| Compound | Space group | Functional | Net moment [μB per atom] |
|---|---|---|---|
| LiHf₃N₄ | I4/mmm | DFT-r2SCAN | 0.00 |
| ScHfSn | P6₃/mmc | DFT-PBEsol | 0.00 |
| ZnHfO₃ | R3̄c | PBE0 | 0.00 |
| NaTl₂Pb | I4/mmm | DFT-r2SCAN | 0.00 |